Calculated properties

According to HSE06 hybrid DFT, lithium iron phosphate (No. 62) has a relative volume increase over the lattice with all lithium extracted of 4.2 %, an average open-circuit voltage (OCV) for full lithium removal of 3.19 V, an average binding energy of lithium to the host lattice of 3.19 eV, a calculated E_g (Li fully extracted) of 3.90 eV and an energy of the fully Li-extracted structure relative to competing phases of 30 meV/atom.